DFT results

According to DFT (LDA), TaCoAg2Al4 (P4/mmm) has a formation energy of -0.1 eV per atom.
At the DFT-r2SCAN level, Ag8Ga (I4/mmm) shows a formation energy of 0.0 eV per atom.
According to SevenNet-0 (machine-learned potential), Sr2Pd4ZnSi3 (P-4m2) has a formation energy of -0.7 eV per atom.
At the PET-OMat-S (machine-learned potential) level, NiLu2S4 (Fd-3m) (remark: not the ground state) shows a formation energy of -1.4 eV per atom.